PBEsol on HSE06 geometries run on α-aluminum(III) oxide, Se_O defect, charge +1, spin 1/2, about C2 symmetry, nucleus: Al with 6 O at 1.85 to 2.04 Å, 4.74 Å from the atom with the most spin, mean of 2 alike (remark: this charge is never the stable one; the isotropic part lacks core polarization) finished: a_iso(²⁷Al) = 7.12 MHz, b(²⁷Al) = (A_∥ − A_iso)/2 = 1.34 MHz